r2SCAN on HSE06 geometries run on hexagonal La₂O₃, Si-Sr pair (Si_La–Sr_La), charge +1, spin 1/2, about C1 symmetry, nucleus: La with 7 O at 2.34 to 2.77 Å, 2.77 Å from the atom with the most spin (remark: a lower, rearranged state exists; the isotropic part lacks core polarization) finished: isotropic part of the ¹³⁹La hyperfine tensor = -14.4 MHz, axial component T of the ¹³⁹La A-tensor (A∥ = a_iso + 2T) = -1.16 MHz
hybrid DFT (HSE06) run on HfZrO4 in Pc, Ga on Hf's site next to La on Zr's site, polar orthorhombic phase, Hf and Zr in alternate (001) planes, charge -1, spin 1/2, about C1 symmetry, nucleus: La with 8 O at 2.32 to 2.78 Å, part of the defect, 4.43 Å from the atom with the most spin (remark: this charge is never the stable one; the isotropic part lacks core polarization) finished: isotropic part of the ¹³⁹La hyperfine tensor = 59.3 MHz, axial component T of the ¹³⁹La A-tensor (A∥ = a_iso + 2T) = 22.9 MHz